First-principles data

[v2-sregTM] NbVMoAl in Ama2 (remark: doubtful: the average over energy may be far from the value at the Fermi level itself, and can even change the other way): DOS within ~0.4 eV of E_F = 1.118 states/eV per atom
[LDA] Ca2Co2SnSi in P21/m, 2 + 2 superlattice: DOS within ~0.4 eV of E_F = 0.782 states/eV per atom
[SG4] IrRhSi2 in Pmn21, 2 + 2 superlattice: DOS within ~0.4 eV of E_F = 0.311 states/eV per atom
[HSE06] monoclinic PdCuTe2Se2 in P2, #3, 2/2 superlattice: DOS within ~0.4 eV of E_F = 0.348 states/eV per atom